Computed values

* Sn2GeF8 (C2/m, no. 12): HSE06 hybrid DFT calculated smallest direct gap 5.03 eV, calculated SOC-corrected band gap 4.90 eV, calculated E_g^dir (with SOC) 5.01 eV
* Rb3PCl6 (P21/c, no. 14): r2SCAN+rVV10 average volume per atom 30 A^3/atom